Relaxed structures from a DFT study of an O vacancy near the interface of amorphous Al2O3 on β-Ga2O3(-201)

They can include metastable forms and reference structures, such as a clean host or a free molecule. Learned potentials proposed many of the starting structures, and made any amorphous part.

A periodic cell (Al96Ga120O323), relaxed in HSE06:
539
Lattice="10.9108 10.5813 0 -10.2616 10.5813 0 0 0 25.3893" pbc="T T T"
Al 0.464 9.937 0.026
Al 0.785 20.522 0.027
Ga -4.618 8.685 0.112
Ga 5.969 8.686 0.118
Ga 3.674 6.662 0.217
Ga 3.996 17.24 0.214
Ga -0.715 2.257 0.353
Ga 1.684 4.239 0.436
Ga -2.427 10.726 0.419
Ga 8.155 10.728 0.426
Ga -0.386 12.834 0.352
Ga 2.007 14.82 0.437
O 3.372 4.857 0.817
O -5.142 6.943 0.77
O 5.446 6.947 0.778
O 3.693 15.438 0.82
O -2.98 9.077 1.023
O 7.602 9.08 1.037
O 0.984 2.672 1.075
O 0.397 5.517 1.07
O -5.824 9.952 1.103
O 4.764 9.953 1.115
O 1.309 13.254 1.08
O 0.716 16.1 1.075
O -2.197 6.128 1.17
O -0.667 11.048 1.173
O 9.915 11.047 1.179
O -6.379 12.489 1.237
O 4.207 12.49 1.247
O -4.055 14.596 1.156
O 6.53 14.593 1.166
O -1.872 16.719 1.173
O 2.617 7.691 1.302
O -0.096 8.493 1.318
O -8.742 10.427 1.318
O 1.848 10.428 1.324
O -3.611 12.012 1.261
O 6.973 12.009 1.275
O 2.933 18.272 1.29
O 0.22 19.076 1.326
O -1.77 3.374 1.435
O -1.442 13.966 1.417
Ga -4.137 5.888 2.012
Ga -3.811 16.47 2.016
Ga -5.925 14.343 2.079
Ga 4.659 14.343 2.085
Ga -1.898 8.029 2.184
Ga -7.372 9.277 2.158
Ga 3.215 9.279 2.173
Ga -8.19 12.184 2.228
Ga 2.398 12.185 2.235
Ga -1.575 18.609 2.19
Ga 1.038 7.189 2.251
Ga 1.362 17.772 2.25
Ga -5.195 11.374 2.413
Ga 5.392 11.374 2.425
Ga -1.213 4.945 2.484
Ga -2.992 13.478 2.472
Ga 7.59 13.474 2.49
Ga -0.882 15.529 2.478
Ga 0.258 10.11 2.627
Ga 0.576 20.692 2.63
O 4.933 5.314 3.113
O -3.474 7.365 3.141
O 5.256 15.896 3.114
O 2.757 3.216 3.151
O 7.116 7.365 3.16
O 3.08 13.8 3.156
O -0.694 6.716 3.263
O -6.948 10.97 3.297
O 3.643 10.971 3.311
O -4.758 13.107 3.332
O 5.827 13.102 3.349
O -0.376 17.302 3.275
O -2.923 4.632 3.368
O 2.074 6.029 3.433
O -6.299 8.186 3.416
O 4.293 8.188 3.436
O 1.486 8.835 3.415
O -1.334 9.456 3.444
O -2.597 15.215 3.355
O 2.394 16.616 3.435
O 1.812 19.416 3.407
O 0.617 1.083 3.476
O 9.253 9.449 3.471
O -4.132 10.255 3.508
O 6.452 10.255 3.533
O 0.943 11.664 3.479
O -0.066 3.928 3.574
O -1.938 12.348 3.6
O 8.641 12.336 3.626
O 0.256 14.514 3.577
Ga 3.784 6.494 3.958
Ga -4.601 8.536 4.013
Ga 5.989 8.537 4.029
Ga 4.108 17.078 3.955
Ga 1.657 4.357 4.069
Ga 1.98 14.942 4.071
Ga -0.582 2.265 4.153
Ga -2.471 10.685 4.157
Ga 8.111 10.675 4.186
Ga -0.256 12.847 4.15
Ga -0.826 6.88 5.136
Ga -0.51 17.471 5.147
Ga -3.021 4.761 5.217
Ga -7.057 11.102 5.155
Ga 3.536 11.096 5.173
Ga -4.879 13.222 5.192
Ga 5.713 13.215 5.212
Ga -2.692 15.326 5.2
Ga 1.734 19.528 5.242
Ga 1.389 8.954 5.256
O -1.316 5.205 5.725
O 0.857 7.277 5.737
O -7.499 9.429 5.743
O 3.081 9.421 5.748
O -5.357 11.535 5.712
O 5.239 11.524 5.739
O -3.182 13.65 5.746
O -1.003 15.797 5.731
O 1.172 17.869 5.744
O 7.412 13.652 5.755
O 1.501 4.484 5.935
O 3.676 6.599 5.866
O -4.714 8.701 5.896
O 5.906 8.7 5.938
O -6.033 14.411 5.945
O 1.825 15.068 5.936
O -3.859 16.511 5.931
O 3.996 17.18 5.863
O -0.709 2.386 6.003
O -4.168 5.954 5.958
O -1.968 8.052 5.956
O 0.217 10.163 5.993
O -2.567 10.835 5.997
O 8.014 10.782 6.05
O -8.184 12.296 5.969
O 2.4 12.288 5.979
O -0.382 12.972 5.998
O 4.561 14.412 5.958
O -1.651 18.643 6.029
O 0.572 20.759 5.97
Ga 4.841 5.366 6.949
Ga 7.03 7.417 6.934
Ga -6.475 8.35 6.945
Ga 5.181 15.964 6.95
Ga 0.527 1.153 6.995
Ga 2.686 3.252 6.981
Ga -0.291 4.149 6.99
Ga 1.898 6.231 6.959
Ga -3.526 7.488 6.963
Ga 4.092 8.341 6.957
Ga -1.348 9.587 6.992
Ga 9.319 9.613 6.966
Ga -4.323 10.481 6.977
Ga 6.26 10.48 7.038
Ga 0.832 11.717 6.992
Ga -2.151 12.605 7.019
Ga 8.444 12.622 7.037
Ga 3.008 13.834 6.982
Ga 0.031 14.725 6.992
Ga 2.228 16.813 6.96
O 2.851 18.369 7.941
O 0.924 2.906 7.998
O -1.85 3.587 8.012
O 3.106 5.024 7.99
O 0.348 5.666 7.998
O -5.308 7.127 7.98
O 5.282 7.116 7.972
O 2.52 7.78 7.951
O -3.124 9.231 7.993
O -5.867 9.896 7.971
O 4.691 9.89 7.976
O -0.943 11.364 8.009
O 9.657 11.36 8.003
O -3.715 12.029 7.999
O 6.875 12.055 8.003
O 1.245 13.489 8
O -1.534 14.163 8
O 3.43 15.608 7.993
O 0.662 16.258 7.987
O -2.494 6.425 8.218
O -0.31 8.521 8.221
O -8.705 10.644 8.212
O 1.867 10.643 8.219
O -6.53 12.769 8.209
O 4.054 12.77 8.212
O -4.364 14.895 8.206
O 6.224 14.908 8.215
O -2.184 17.007 8.21
O 0.019 19.115 8.217
Ga -3.006 4.769 8.812
Ga -0.805 6.851 8.8
Ga 1.383 8.961 8.78
Ga -7.011 11.088 8.767
Ga 3.555 11.095 8.774
Ga -4.853 13.225 8.795
Ga 5.724 13.243 8.803
Ga -2.686 15.338 8.81
Ga -0.49 17.442 8.789
Ga 1.723 19.546 8.78
Ga 7.33 9.387 9.53
Ga 0.792 3.04 9.864
Ga 2.991 5.154 9.867
Ga -5.409 7.249 9.853
Ga 5.209 7.259 9.858
Ga -3.231 9.362 9.86
Ga -1.057 11.492 9.871
Ga 9.52 11.458 9.878
Ga 1.124 13.622 9.866
Ga 3.314 15.728 9.869
O 0.312 1.349 10.395
O 2.497 3.468 10.397
O 4.687 5.586 10.42
O -3.718 7.683 10.419
O 6.891 7.727 10.383
O -1.54 9.807 10.411
O 9 9.786 10.378
O 0.643 11.934 10.405
O 2.828 14.043 10.403
O 5.008 16.161 10.433
O -0.363 4.234 10.641
O -6.577 8.434 10.624
O 4.013 8.426 10.614
O 1.262 9.084 10.634
O -4.392 10.569 10.617
O 6.207 10.55 10.583
O -7.131 11.215 10.623
O 3.452 11.211 10.628
O -2.214 12.695 10.639
O 8.377 12.688 10.63
O -0.036 14.818 10.632
O -0.587 17.569 10.647
O 1.586 19.671 10.628
O -3.103 4.894 10.674
O 1.837 6.335 10.674
O -0.91 6.988 10.662
O -4.959 13.35 10.654
O 5.631 13.352 10.659
O -2.784 15.476 10.666
O 2.16 16.916 10.665
Ga -5.942 9.982 11.625
Ga 4.681 9.971 11.586
Ga -8.909 10.86 11.626
Ga 1.69 10.856 11.636
Ga -3.774 12.111 11.648
Ga 6.816 12.065 11.603
Ga -0.209 19.331 11.636
Ga -1.921 3.649 11.661
Ga 0.262 5.764 11.691
Ga -2.691 6.631 11.716
Ga 2.466 7.874 11.665
Ga -0.496 8.736 11.669
Ga -6.725 12.994 11.664
Ga 3.869 12.985 11.673
Ga -1.589 14.25 11.663
Ga -4.557 15.117 11.709
Ga 6.033 15.104 11.72
Ga 0.582 16.352 11.686
Ga -2.381 17.249 11.679
Ga 2.773 18.454 11.668
O 0.117 10.294 12.619
O -8.279 12.396 12.625
O 2.311 12.395 12.633
O 0.429 20.876 12.601
O -4.264 6.076 12.697
O -2.063 8.184 12.655
O -7.713 9.615 12.665
O 2.875 9.605 12.664
O -5.529 11.758 12.715
O 5.063 11.753 12.707
O -3.331 13.887 12.736
O 7.266 13.892 12.736
O -6.135 14.548 12.652
O 4.452 14.544 12.661
O -3.939 16.667 12.679
O -1.725 18.751 12.673
O -0.869 2.581 12.836
O -1.462 5.423 12.776
O 0.682 7.539 12.788
O -4.904 8.916 12.836
O 5.678 8.915 12.837
O -2.74 11.033 12.84
O 7.844 11.037 12.842
O -0.545 13.165 12.833
O -1.143 16.003 12.76
O 1.008 18.125 12.772
O 1.301 4.679 12.859
O 1.624 15.263 12.851
O 3.466 6.845 12.955
O 3.789 17.429 12.952
Ga -1.042 11.488 13.348
Ga 9.54 11.486 13.349
Ga 0.823 3.002 13.393
Ga -3.22 9.358 13.415
Ga 7.367 9.356 13.392
Ga 1.148 13.586 13.389
Ga 2.968 5.152 13.459
Ga -5.425 7.276 13.464
Ga 5.163 7.277 13.464
Ga 3.291 15.734 13.455
Al -7.792 9.735 14.434
Al 2.798 9.732 14.431
Al -5.591 11.792 14.52
Al 4.999 11.79 14.509
Al -3.37 13.963 14.536
Al 7.217 13.961 14.531
Al -1.44 5.495 14.599
Al 0.563 7.646 14.602
Al -1.119 16.081 14.583
Al 0.882 18.231 14.586
O -6.136 10.154 14.937
O 4.451 10.156 14.94
O -3.963 12.342 14.997
O 6.624 12.343 14.999
O -2.036 3.876 15.078
O 0.194 5.978 15.119
O -8.964 10.826 15.142
O 1.625 10.824 15.143
O -1.711 14.461 15.067
O 0.515 16.563 15.107
O 0.74 2.906 15.219
O 2.164 8.24 15.158
O 7.268 9.492 15.244
O -1.173 11.563 15.185
O 9.414 11.564 15.185
O 1.066 13.488 15.215
O -4.59 15.111 15.211
O 5.997 15.11 15.21
O 2.484 18.822 15.152
O 2.882 5.04 15.266
O -2.564 6.677 15.319
O -5.237 7.375 15.308
O 5.346 7.373 15.308
O -3.317 9.494 15.255
O 3.205 15.623 15.262
O -2.242 17.257 15.316
O -0.598 8.759 15.404
O -6.732 12.888 15.363
O 3.857 12.887 15.357
O -0.273 19.34 15.398
Al -4.144 6.068 15.914
Al -3.82 16.653 15.917
Al -8.405 12.29 16.007
Al 2.186 12.291 16.003
Al -2.95 11.26 16.113
Al 7.635 11.252 16.106
Al -6.198 14.479 16.106
Al 4.389 14.477 16.101
Al -0.939 2.73 16.21
Al -5.017 9.055 16.163
Al 5.571 9.057 16.157
Al -0.08 10.36 16.17
Al 10.497 10.357 16.173
Al -0.613 13.317 16.206
Al -2.125 8.299 16.428
Al 8.46 8.296 16.418
Al 1.693 15.746 16.443
Al 1.369 5.163 16.45
Al 2.34 8.319 16.961
Al 2.661 18.898 16.954
O 0.11 1.372 17.122
O -4.621 10.709 17.055
O 5.972 10.706 17.058
O 0.436 11.956 17.12
O -2.287 12.848 17.054
O 8.301 12.837 17.065
O -0.092 4.172 17.184
O -1.868 10.212 17.238
O 8.722 10.207 17.232
O 0.232 14.757 17.18
O 1.506 6.792 17.348
O -3.832 8.085 17.339
O 6.755 8.082 17.334
O -6.638 9.046 17.25
O 3.952 9.047 17.254
O 1.83 17.372 17.343
O 2.664 4.191 17.435
O -3.658 5.253 17.391
O 2.988 14.771 17.43
O -3.334 15.834 17.392
O 1.041 9.463 17.452
O -7.659 11.611 17.544
O 2.932 11.613 17.542
O 1.363 20.04 17.451
O -1.277 7.196 17.708
O -5.164 14.103 17.671
O 5.422 14.103 17.668
O -0.952 17.778 17.703
Al -6.17 10.716 17.909
Al 4.42 10.718 17.909
Al -3.284 13.989 18.079
Al 7.3 13.986 18.079
Al -9.185 11.007 18.282
Al 1.405 11.012 18.281
Al -2.382 5.949 18.358
Al -2.056 16.532 18.356
Al 3.818 4.121 18.732
Al 0.328 7.42 18.691
Al 4.141 14.701 18.727
Al 0.651 18.004 18.686
Al -2.472 11.115 18.819
Al 8.113 11.122 18.811
Al -0.371 4.108 18.913
Al -0.044 14.691 18.909
O -2.122 4.26 18.97
O -1.795 14.842 18.969
Al -3.959 8.271 19.111
Al 6.629 8.273 19.105
O -3.636 12.497 19.161
O 6.947 12.5 19.165
O 0.112 5.747 19.558
O 2.107 7.909 19.63
O 0.438 16.329 19.555
O 2.429 18.488 19.629
O 4.172 5.564 19.674
O -3.109 6.805 19.721
O -5.664 8.341 19.71
O 4.926 8.341 19.712
O -3.042 9.63 19.708
O 7.545 9.634 19.702
O -5.897 11.023 19.66
O 4.69 11.023 19.661
O 4.496 16.143 19.672
O -2.783 17.388 19.718
O 0.452 2.877 19.863
O -0.281 8.586 19.922
O -1.131 11.266 19.899
O 9.454 11.268 19.896
O 0.778 13.459 19.861
O 0.041 19.167 19.921
O -9.107 10.759 19.953
O 1.482 10.762 19.952
O -6.781 13.521 20.002
O 3.806 13.522 20
Al 3.61 7.18 20.121
Al 3.933 17.759 20.118
Al -5.047 12.646 20.274
Al 5.538 12.647 20.278
Al 1.93 3.066 20.819
Al 1.232 9.11 20.839
Al -6.177 9.712 20.79
Al 4.413 9.713 20.792
Al 2.256 13.648 20.817
Al 1.553 19.688 20.84
Al -0.071 1.276 20.903
Al -1.528 9.603 20.865
Al 9.055 9.606 20.86
Al 0.256 11.857 20.902
O -4.458 14.297 20.974
O 6.127 14.296 20.98
Al 5.026 5.298 21.345
Al 0.318 5.816 21.306
Al 5.348 15.877 21.346
Al 0.644 16.399 21.302
Al -2.604 6.492 21.393
Al -2.278 17.076 21.39
O 1.659 4.656 21.67
O 1.983 15.238 21.669
O -1.354 5.232 21.841
O -6.497 6.863 21.802
O 4.091 6.864 21.805
O -7.676 9.428 21.763
O 2.913 9.429 21.764
O -1.028 15.816 21.836
O -1.94 8.026 21.919
O 0.012 10.24 21.919
O -1.618 18.61 21.918
O 0.332 20.821 21.919
O 1.559 1.826 21.956
O 0.9 7.312 22.006
O -4.858 12.052 21.97
O 5.724 12.052 21.976
O 1.888 12.408 21.955
O 1.223 17.895 22.004
O -4.182 6.239 22.076
O 6.406 6.24 22.076
O -5.051 9.319 22.082
O 5.534 9.321 22.088
O -1.102 2.206 22.248
O -0.773 12.788 22.245
O -2.444 10.532 22.333
O 8.139 10.533 22.335
Al -4.106 10.645 22.748
O 4.284 4.408 22.769
Al -5.106 7.646 22.82
Al 5.482 7.646 22.822
Al 6.478 10.647 22.754
Al -4.66 13.711 22.759
Al 5.923 13.712 22.765
O 4.606 14.989 22.773
Al -1.706 3.732 22.907
Al -1.378 14.316 22.902
Al 2.643 4.759 23.167
Al -0.999 11.223 23.215
Al 9.584 11.222 23.216
Al 2.963 15.339 23.167
O -3.404 3.691 23.498
O -3.076 14.271 23.491
Al -7.486 9.408 23.552
Al 3.103 9.408 23.553
Al 1.727 1.72 23.677
Al 0.974 7.368 23.734
Al -1.963 8.3 23.663
Al 2.055 12.3 23.676
Al 1.296 17.95 23.733
Al -1.639 18.884 23.662
O -3.672 7.971 23.982
O 6.916 7.972 23.987
O 2.049 3.409 24.147
O -7.217 11.112 24.101
O 3.372 11.111 24.105
O 2.372 13.989 24.149
O 2.192 6.131 24.216
O -0.726 7.044 24.243
O -6.323 8.158 24.184
O 4.266 8.157 24.189
O 2.512 16.711 24.216
O -0.403 17.629 24.244
O 1.528 8.947 24.265
O 1.848 19.53 24.264
O 0.231 1.026 24.363
O -0.854 4.147 24.422
O -1.169 9.726 24.405
O 9.413 9.727 24.409
O 0.56 11.606 24.362
O -4.996 12.992 24.405
O 5.589 12.992 24.413
O -0.525 14.737 24.413
O -4.4 10.495 24.5
O 6.186 10.495 24.508
O -2.003 12.25 24.686
O 8.578 12.251 24.693
Al -5.779 11.549 25.142
Al -3.448 13.451 25.143
Al 4.807 11.548 25.152
Al 7.136 13.453 25.152
Al -1.005 5.662 25.302
Al -0.684 16.246 25.3
